Calculated properties

When the (110) surface of orthorhombic Mg₄La₂PtAg [Amm2, No. 38] (7.8 Å thick film) is calculated with HSEsol, the calculated energy band gap is 0.00 eV.